Computed values

| Crystal | Space group | Case | Theory | Result |
|---|---|---|---|---|
| indium antimonide-I | - | Gd$_{In}$, dopant: Gd, 25% | GGA-PBEsol | unit-cell parameter a 6.642 Å; mean dopant-site bond length (CN = 4) 2.975 Å; change in cell volume per atom 5.705 % |
| TaMn$_{2}$Ga | Fm-3m | neutral V$_{Mn}$, calculated in a cell of 32 atoms | PBEsol+DMFT | long-time d-shell moment in the paramagnet (maximum over sites) 1.579 μB; maximum equal-time d-shell moment 2.388 μB |
| Hg$_{2}$ZnTe$_{3}$ | I-4m2 | Bi$_{Te}$ (next to 4 Hg), substituted fraction x = 1/15 | GGA-PBEsol | substitution energy E$_{sub}$ 1.27 eV |
| yttrium fluoroselenide | P6$_{3}$/mmc | (10-10) face, 10.5 Å thick layer | HSE | ionization potential 6.87 eV |
| NpNi$_{2}$ | C2/m | La$_{Np}$, substituted fraction x = 1/12 | GGA-PBEsol | substitution energy E$_{sub}$ -0.34 eV |
| InGa$_{7}$P$_{2}$As$_{6}$ | Cm | Sb$_{As}$ (site 3 of 6), substituted fraction x = 1/12 | r²SCAN | theoretical largest gap near E$_{F}$ 0.723 eV; theoretical energy gap between occupied and unoccupied states 0.723 eV |
| CuPdBiSe3 | P212121 | (001) surface, 13.3 Å film | r²SCAN+D3(BJ)-ATM | ionization potential 5.21 eV |
| La4PtSeS2 | P2/m | I substituting for Se, 1 in 4 | GGA-PBEsol | N(E) within ~0.4 eV of E$_{F}$ 0.638 states/eV per atom |
| CuZrBr6 | C2 | neutral Br vacancy (next to 1 Cu), 32-atom cell | HISS | total spin moment m$_{s}$ of the cell 3 μB; max. atomic spin moment m$_{s}$ 0.593 μB |
| PdCo2NiGe2 | P3m1 | - | HISS | N(E) within ~0.2 eV of E$_{F}$ 0.221 states/eV per atom; spin polarisation of the electronic states near the Fermi level -11.42 %; max. atomic spin moment m$_{s}$ 1.835 μB |
| SnSeTe | - | In$_{Sn}$ in a sheet, substituted fraction x = 1/8 | r²SCAN+rVV10 | substitution energy E$_{sub}$ -0.26 eV |
| gallium(II) sulfide | C2/m | 2D sheet, 2 monolayers | r²SCAN+D3(BJ) | mean nearest-neighbour (NN) spacing 2.331 Å; thickness t measured between outermost atomic centres 11.82 Å; average interlayer distance d 6.779 Å |